Calculated properties

Q: What does RPBE on r2SCAN+rVV10 geometries give for (0001)-oriented wurtzite Al0.67Sc0.33N between shorted (111)-oriented aluminum electrodes (8 cation planes thick, ordered alloy with zigzag chains of the rarer cation, fcc Al strained to fit the film, abrupt single-domain model, with 1/3 N removed for each outermost cation at its top interface, polarized toward the top interface) (remark: not checked against measurements; an electrode reconstructed; an electrode reconstructed in the reference capacitor; includes any change in the interface's reconstruction)?
A: The energy change from the stoichiometric interface (relative to N2 at 0 K, uncorrected) is 3.13 eV per N removed.

Task: estimate the r2SCAN+rVV10 result for (0001)-oriented wurtzite Al0.67Sc0.33N between shorted (111)-oriented platinum electrodes (8 cation planes thick, ordered alloy with zigzag chains of the rarer cation, fcc Pt strained to fit the film, abrupt single-domain model, with 1/3 N removed for each outermost cation at its top interface, polarized toward the top interface) (remark: not checked against measurements; includes any change in the interface's reconstruction).
Answer: energy change from the stoichiometric interface (relative to N2 at 0 K, uncorrected) 2.31 eV per N removed

Task: estimate the PBEsol on r2SCAN+rVV10 geometries result for a short-circuited TiN(111)/Al0.67Sc0.33N(0001)/TiN(111) capacitor with a wurtzite film and Ti-terminated electrodes (8 cation planes thick, ordered alloy with zigzag chains of the rarer cation, rock-salt TiN strained to fit the film, abrupt single-domain model, with 1/3 N removed for each outermost cation at its top interface, polarized toward the top interface) (remark: not checked against measurements; the electrode is strained by up to 5.6%; includes any change in the interface's reconstruction).
Answer: energy change from the stoichiometric interface (relative to N2 at 0 K, uncorrected) 3.03 eV per N removed